[r2SCAN meta-GGA] Tl₈HfMo₆O₂₄ in C2/m, monoclinic: main component V_zz of the EFG tensor at Hf = 9.32 ×10²¹ V/m², hafnium electric field gradient (EFG) asymmetry parameter = 0.86, absolute value of eQV_zz/h at the hafnium nucleus = 759 MHz, highest-frequency Hf NQR line = 150 MHz
[r2SCAN meta-GGA] La₂AgGa in P4/mmm, tetragonal: main component V_zz of the EFG tensor at Ga = -5.15 ×10²¹ V/m², gallium electric field gradient (EFG) asymmetry parameter = 0.00, absolute value of eQV_zz/h at the gallium nucleus = 21.3 MHz, highest-frequency Ga NQR line = 10.6 MHz
[r2SCAN meta-GGA] Mg3Au2Ga in Immm: main component V_zz of the EFG tensor at Ga = -3.08 ×10²¹ V/m², gallium electric field gradient (EFG) asymmetry parameter = 0.30, absolute value of eQV_zz/h at the gallium nucleus = 12.7 MHz, highest-frequency Ga NQR line = 6.46 MHz
[r2SCAN+rVV10] CsTl2In3I6 in C2/m: main component V_zz of the EFG tensor at Cs = 6.74 ×10²¹ V/m², cesium electric field gradient (EFG) asymmetry parameter = 0.15, absolute value of eQV_zz/h at the cesium nucleus = 0.559 MHz, highest-frequency Cs NQR line = 0.120 MHz, main component V_zz of the EFG tensor at Tl = -6.31 ×10²¹ V/m², thallium electric field gradient (EFG) asymmetry parameter = 0.22